Simulation summary

Na2CaOF2 (P4/mmm, no. 123), Li on the Na site, 1 out of 8
functional: PW91
calculated maximum bandgap in the neighbourhood of the Fermi energy: 2.328 eV
calculated E_gap (HOMO-LUMO): 2.328 eV

CuAu-type NiPt, neutral Pt on the Ni site, supercell of 32 atoms, under platinum-rich conditions
functional: PET-OMat-S (machine-learned potential)
energy of formation: 0.07 eV

Ru2GeSi (P21), (001) surface, 4.8 Å film
functional: rSCAN
remark: doubtful: it includes the strain energy of another functional's geometry
surface energy: 2.16 J m⁻²

GeYSbTe4, P on the Te site (next to 3 Ge and 3 Sb) in a sheet, 1 out of 16
functional: DFT-PBE
remark: doubtful
calculated maximum bandgap in the neighbourhood of the Fermi energy: 0.705 eV

TaNbAl6 (Cmmm, no. 65), Zr on the Nb site, 1-in-4 doping, with -0.75% equibiaxial strain parallel to (010), a {001} plane of the underlying tetragonal lattice
functional: DFT-PBEsol
cell parameter a: 5.370 angstrom
unit-cell parameter b: 8.618 angstrom
lattice parameter c: 5.370 angstrom
average distance from the dopant site to its 12 nearest neighbors: 2.831 angstrom
per-atom volume change ΔV/V_0: 0.690 %

HfPdBi (I4mm), (110) surface, 9.6 Å film
functional: rev-vdW-DF2
WF: 4.17 eV

Sn2Pb2P2BrCl (P2/m, no. 10)
functional: DFT-PBEsol
ω_max(Γ) of the simulation cell: 252.1 cm⁻¹
mixing energy relative to SnPbPBr and SnPbPCl in the P2/m structure: -0.315 meV/atom

Ba2FeNbO6 (P4/mmm, no. 123)
functional: HSEsol
remark: not the ground state
largest single-site spin moment (m_max): 4.008 μB

(110) zinc-blende GaAs surface (F-43m, no. 216), d_slab = 10.0 Å
functional: DFT-PBEsol
surface energy: 0.69 J m⁻²
observed: surface energy 0.76 J/m² (single crystal, (110) face, double cantilever beam)

Sn2GeSi9 (P31m, no. 157), neutral Si vacancy defect (next to 1 Ge, 1 Si and 2 Sn), 36-atom supercell, elemental reference states
functional: DFT-PBEsol
remark: doubtful
energy of formation: 1.34 eV

Ni2Si (Fm-3m), (110) surface, 9.4 Å film
functional: DFT-PBE
surface energy: 1.55 J m⁻²

AuCuSn2 (P-3m1), (11-20) surface, 6.3 Å film
functional: PBEsol+D3
calculated bandgap energy: 0.00 eV

(10-10) HfN surface (P6_3/mmc, no. 194), d_slab = 8.1 Å
functional: DFT-r2SCAN
WF: 3.92 eV
observed: HfN (Fm-3m): work function 3.7 eV

In2Ga2Se3Te (P3m1, no. 156), Cl on the Se site (site 3 of 3), 1 out of 12
functional: PBE+D3(BJ)
remark: doubtful
energy of substitution: 0.26 eV

TaNbP2 (Cm, no. 8), W on the Nb site (site 1 of 3), 1 out of 9
functional: DFT-PBE
DOS near E_F (about ±0.4 eV): 0.229 states/eV per atom

TiS2 (P-3m1, no. 164), two-dimensional crystal, N = 5 layers
functional: PBE+D3(BJ)
DOS near E_F (about ±0.2 eV): 0.166 states/eV per atom

ThAg2 (P6/mmm)
functional: DFT-r2SCAN
remark: doubtful
DOS near E_F (about ±0.2 eV): 0.491 states/eV per atom

Ga2Al3P3As2 (Cm), neutral Ga vacancy (next to 2 As and 2 P), 30-atom cell
functional: DFT-PBEsol
remark: doubtful
total spin magnetic moment of the cell: 0.072 μB
largest single-site spin moment (m_max): 0.021 μB

(110) CoCu2 surface (Fm-3m, no. 225), d_slab = 9.8 Å
functional: DFT-PBEsol
WF: 3.99 eV

NbW2MoSe8 (P-6m2), neutral Nb-on-W antisite, 36-atom cell, from the pure elements
functional: r2SCAN+D3(BJ)
energy of formation: -1.09 eV

Ga3P3H2 (R3m, no. 160), Te on the P site (site 3 of 3), 1 out of 12
functional: PBE+D3(BJ)
cell parameter a: 3.877 angstrom
lattice parameter c: 32.92 angstrom
d_avg (doped site to nearest atom): 2.644 angstrom
per-atom volume change ΔV/V_0: 3.485 %

BaPbTiSnO6 (Imm2, no. 44)
functional: DFT-PBE
remark: doubtful: the cell and its end members may not have kept one structure
mixing energy relative to Pb2TiSnO6 and Ba2TiSnO6 in the I4mm structure: 20.41 meV/atom

TaW2MoS8 (Pmm2, no. 25), Ga on the W site (site 1 of 2), 1 out of 4
functional: DFT-PBE
DOS near E_F (about ±0.4 eV): 0.244 states/eV per atom

In4GaAlP6 (Pm, no. 6)
functional: PET-OMat-S (machine-learned potential)
G_Hill: 35.17 GPa
Young's modulus E in the Hill approximation: 89.27 GPa
ω_max(Γ) of the simulation cell: 399.0 cm⁻¹
mixing energy relative to Ga5AlP6 and In5AlP6 in the Pm structure: 9.257 meV/atom
ν_VRH: 0.269
Vickers hardness (empirical model): 5.310 GPa

CaAlAs (P3m1, no. 156)
functional: PET-MAD-S 1.6 (machine-learned potential)
mean atomic volume: 24.3 Å³/atom

(100) Nb3B2 surface (P4/mbm, no. 127), d_slab = 9.3 Å
functional: r2SCAN+rVV10
DOS near E_F (about ±0.2 eV): 0.488 states/eV per atom

Hf5Zr2N7 (Immm), O substituting for N (site 3 of 4), 7.14% O
functional: DFT (LDA)
DOS near E_F (about ±0.4 eV): 0.300 states/eV per atom

HgZnSe2 (R3m, no. 160), neutral Hg on the Zn site, 28-atom supercell, elemental reference states
functional: PET-OMat-S (machine-learned potential)
energy of formation: 0.94 eV

Sn3GeSSe7 (Pm, no. 6)
functional: PBE0@PBE
remark: doubtful: the step to a band edge, which was taken from another method's bands, may not hold here
calculated lowest direct bandgap: 1.438 eV

Li2PdH4 (I4/mmm)
functional: DFT-PBE
cell parameter a: 4.841 angstrom
lattice parameter c: 5.663 angstrom
crystal density: 3.111 g/cc
mean distance to the closest neighbouring atom: 1.810 angstrom
minimum distance between any two atoms: 1.646 angstrom

Al3GaN4 (Cm, no. 8)
functional: DFT-r2SCAN
electron effective mass m*: 0.28 m₀

FeCoPt2 (Cmmm)
functional: MACE-MPA-0 (machine-learned potential)
compression modulus: 220 GPa